First-principles data

Nb3TaC3 (niobium tantalum carbide) (R3m) by DFT-r2SCAN -> atomic volume 12 Å^3/atom